Computed values

RPBE//rev-vdW-DF2 predicts that H<sub>2</sub>O adsorbate on Ru(0001) predosed with 0.6 p-cymene per square nanometre (1.59 nm² cell, cymene: p-cymene) (remark: the same calculation in rev-vdW-DF2 missed its lab check on clean surfaces; the clean surface's cell may differ in width) has a ΔE<sub>ads</sub> relative to the clean surface (positive = weaker adsorption) of 0.06 eV.
RPBE//rev-vdW-DF2 predicts that N2H4 adsorbed on Mo(321) precovered with 2.4 (Cp) per nm² (1.67 nm² cell) (remark: the same calculation in rev-vdW-DF2 missed its lab check on clean surfaces; the layer has a lower arrangement that the search missed; the clean surface's cell may differ in width) has a ΔE<sub>ads</sub> relative to the clean surface (positive = weaker adsorption) of 0.63 eV.
RPBE//rev-vdW-DF2 predicts that SiH<sub>2</sub>I on Co/Si-terminated CoSi(100) with preadsorbed acac (2.6 nm⁻²) (1.56 nm² cell, acac: acetylacetonate) (remark: the same calculation in rev-vdW-DF2 missed its lab check on clean surfaces; the clean surface's cell may differ in width) has a ΔE<sub>ads</sub> relative to the clean surface (positive = weaker adsorption) of 0.91 eV.
r2SCAN+rVV10//rev-vdW-DF2 gives Si<sub>3</sub>H<sub>8</sub> adsorbed on the N(CH<sub>3</sub>)<sub>2</sub>-precovered Si-terminated Mo<sub>3</sub>Si(110) surface (3.7 N(CH<sub>3</sub>)<sub>2</sub>/nm²) (1.35 nm² of surface per periodic cell) (remark: the same calculation in rev-vdW-DF2 missed its lab check on clean surfaces; the layer rearranges into a higher form than its reference, and a lower one may exist; an adsorbate has partly split; it may split as it lands; the search may have missed a lower arrangement of the layer) a ΔE<sub>ads</sub> relative to the clean surface (positive = weaker adsorption) of 0.49 eV.
optB88-vdW//rev-vdW-DF2 gives HCO adsorbed on Rh(211) precovered with 1.7 hfac per nm² (1.78 nm² cell, hfac: hexafluoroacetylacetonate) (remark: the same calculation in rev-vdW-DF2 missed its lab check on clean surfaces; the layer has a lower arrangement that the search missed; the search may have missed a lower arrangement of the layer; the clean surface's cell may differ in width) a ΔE<sub>ads</sub> relative to the clean surface (positive = weaker adsorption) of -0.18 eV.